Simulation summary

| formula | system | method | remark | transition level above valence band of GaAs (+1/-2) [eV] | transition level below conduction band of GaAs (+1/-2) [eV] | transition level above valence band of amorphous Al2O3 (+1/-2) [eV] | transition level below conduction band of amorphous Al2O3 (+1/-2) [eV] |
|---|---|---|---|---|---|---|---|
| vacant Ga site near the interface of Al2O3 on a GaAs(001) substrate with Ga termination | site 6.1 Å inside GaAs from interface 1, where the upper (001) face of GaAs, terminated by cations, meets Al2O3, with 4 As nearest neighbours | DFT-HSE06 | one site in one model; the defect moves or rebonds away from this site; not converged with the cell's size; this method missed its lab check | 0.50 | 0.74 | 3.24 | 2.20 |